With r2SCAN+rVV10, we obtain for a 4-atom Al cluster on bare θ-TaN(0001), ending in Ta (unreacted with the surface) (remark: this method missed its lab check; a larger cell may hold a lower, longer shape; the slab's magnetism may be an artefact) an energy of the heaped or upright form less the flat-lying form of 1.60 eV.